Computed values

DFT-PBE gives a (11-20)-oriented slab of PdTe (~10 Å thick, outermost Pd replaced by Pt) a mean distance to the nearest neighbour of 2.728 Å, a height between the outermost atoms of 8.595 Å and a distance from a replaced site to the nearest atom of the rest of the film of 2.680 Å.
DFT (r2SCAN) gives Hf substituting for Sc (HfSc) in monoclinic YScTa2O8 (P2) (site fraction 1/4) a net spin moment of the cell of 1 μB and a largest spin moment on one atom of 0.078 μB.
DFT (r2SCAN) predicts that neutral H in an interstitial position (H(i)) in monoclinic NbTi3Si3Ge (Pm) (32-atom supercell, elemental reference states) (remark: doubtful: it includes the strain energy of another functional's geometry) has a formation energy of 0.2 eV.
DFT (r2SCAN) gives a (0001)-oriented slab of Mg3Au (~8 Å thick, outermost Mg replaced by Sc) a work function of 2.4 eV.
DFT-PBEsol predicts that hexagonal Ni2P(10-10) (5.0 Å slab) has a surface energy of 1.6 J/m².
MACE-MPA-0 (machine-learned potential) gives Pb substituting for Ge in Ca4GeN4 (P21/c) (1 in 4) a substitution energy of 3.2 eV.
DFT-PBE gives rhombohedral HgZnC2O6 (R-3) a lattice constant a of 4.903 Å and a lattice constant c of 16.25 Å.
PBE+D3(BJ) predicts that a sheet of HfSn2S6 (R-3) (2 layers) has a cleavage energy of 0.3 J/m².
DFT-PBE predicts that a neutral O vacancy (next to 1 Ti) in Ba3ZrTi2O9 (Cmm2) (30-atom cell) (remark: doubtful: the moment doesn't fit the electron count, so bands are partly filled on this k-mesh) has a net spin moment of the cell of 1.771 μB and a largest spin moment on one atom of 0.592 μB.
DFT (LDA) gives epsilon-TiH2(1 0 1) (I4/mmm) (5.1 Å slab) a density of states within about 0.2 eV of the Fermi level of 0.738 states/eV per atom.
DFT (LDA) predicts that rhombohedral PbGeCTe (R3m) has a calculated band gap of 0.0 eV.
DFT-PBEsol predicts that RbK5Cl6 (C2/m) has a calculated smallest direct gap of 5.090 eV.
DFT-PBE predicts that monoclinic ScBiSb2Se3Te3 (Pm) has a density of 5.794 g/cm³, a mean distance to the nearest neighbour of 2.836 Å, a lattice constant a of 7.275 Å, a lattice constant b of 4.160 Å, a lattice constant c of 10.87 Å and a β of the conventional cell of 103.3 °.
DFT (LDA) gives orthorhombic Mn2PtNi9 (Cmmm) a magnetic moment of 0.8 μB per atom.
DFT-PBE gives neutral N in an interstitial position (N(i)) in tetragonal VTaC2 (P4/mmm) (32-atom supercell) a density of states within about 0.4 eV of the Fermi level of 0.437 states/eV per atom.
DFT (r2SCAN) gives anatase HfO2 a lattice constant a of 3.979 Å, a lattice constant c of 10.47 Å, a density of 8.431 g/cm³, a mean distance to the nearest neighbour of 2.051 Å and a shortest distance between two atoms of 2.051 Å. In the lab, HfO2 (phase not stated) shows a density of 10.2 g/cm³.